First-principles data

With PET-OMAD-S (machine-learned potential), we obtain for VCoGe [P63/mmc] a lowest optical phonon at the zone centre (negative if imaginary) of 114.5 cm⁻¹.
With mBEEF, we obtain for Ag₃Pt [Pm3̄m, #221] a computed band gap of 0.0 eV.